First-principles data

crystal, symmetry, method, remark, formation enthalpy [eV/atom]
BaSm2O3, No. 164, r²SCAN, -, -3.0
Li2ZnCl4, P-42m, vdW-DF-cx, -, -1.7
NaAgCdSnO4, No. 82, r²SCAN, -, -1.2
Nb3Mo2Co, No. 123, HSE06, -, 0.0
V2CSi, No. 31, BLYP, doubtful: it includes the strain energy of another functional's geometry, -0.3
Ir2Si, No. 189, MS2, doubtful: it includes the strain energy of another functional's geometry, -0.2
MgCd4ZnSe6, No. 156, LDA, doubtful: it includes the strain energy of another functional's geometry, -0.6
BaSn3Pd, No. 107, optB88-vdW, -, -0.7
Ru5Ag3, No. 38, r²SCAN, -, 0.6
CdY2Ag, No. 123, r2SCAN+SOC, -, -0.4
NaTaOCl4, No. 5, r2SCAN+D3(BJ), -, -2.1
K2BiIO6, No. 225, r2SCAN+D4, doubtful: it includes the strain energy of another functional's geometry, -1.3
W3Ga, Pm-3n, r²SCAN, -, 0.0
Cd6SSe2Te3, No. 6, r2SCAN+rVV10, -, -0.6
Sr4AgAs, P2/m, r2SCAN+D3(BJ), -, -0.5
Ru3ZnSiGe, No. 139, r²SCAN, -, -0.3
In4Al2NAs5, No. 6, MACE-MPA-0 (machine-learned potential), -, -0.2
KMgTeI, No. 156, r²SCAN, -, -1.4
Mg2PdSi2, P4/mbm, r²SCAN, -, -0.4
Al4Te2SeS, No. 160, rVV10, -, -0.6
SrZnWO5, No. 15, PBEsol, -, -2.3
Mg2AlGeP, P21/m, r²SCAN, -, -0.4
HfInSn, Cmcm, PBEsol, -, -0.3
Ca2AuZn2, Immm, HSE06, -, -0.4